SrCaMg2Cu4 (P4/mmm), 2 + 2 superlattice
functional: SCAN+rVV10
DOS within ~0.4 eV of EF: 0.409 states/eV per atom

Mn2SSe2, 2D sheet
functional: MACE-MPA-0 (machine-learned potential)
remark: doubtful: it includes the strain energy of another functional's geometry
ΔHf: -0.48 eV atom⁻¹

Ba2FeRuO6 (Fm-3m)
functional: PBEsol
atomic volume: 12.6 Å³ per atom

YAl2 (Fd-3m)
functional: PBEsol
atomic volume: 19.8 Å³ per atom